rVV10 predicts that monoclinic SnGeBi4S8 (C2/m, no. 12) has an E_f of -0.49 eV atom⁻¹.
PBEsol predicts that orthorhombic TaGeSi (Fdd2, no. 43) (uniaxially strained by +1.5% along [100]) has an electronic density of states near the Fermi level (within about 0.2 eV) of 0.357 states/eV per atom, a strain energy E_s of 3.357 meV/atom and a stress along the uniaxial loading direction (positive for tension) of 4.574 GPa.
r2SCAN predicts that orthorhombic Ti3Al5 (Pmmm, no. 47) has an electronic density of states near the Fermi level (within about 0.2 eV) of 0.523 states/eV per atom.
r2SCAN gives Zr3Ti4N7 (Immm) (-1% biaxial strain in the (100) plane) a calculated VBM–CBM gap of 0.00 eV.
BLYP gives cubic MgGa3 (Pm-3m, no. 221) a volume per atom of 20.8 Å³/atom.
r2SCAN gives a two-dimensional (2D) nanosheet of CoCl2 (+2% in-plane uniaxial strain perpendicular to the shortest lattice vector, other dimensions fixed) a largest on-site spin moment of 2.636 Bohr magnetons.
PBEsol predicts that tetragonal V2RuFe (P4/mmm, no. 123) has a length of lattice vector a of 2.923 Å, a cell parameter along the c axis of 5.776 Å, a crystal density of 8.708 g/cm³, a mean nearest-neighbor separation of 2.498 Å, a shortest Fe–neighbor distance in the first coordination shell of 2.474 Å and a longest Fe–X distance (X = first-shell neighbor) of 2.474 Å.
PET-OMat-S (machine-learned potential) predicts that Sc4In2AlN7 (R3m) has a lowest zone-center optical phonon frequency (negative if imaginary) of 67.48 1/cm.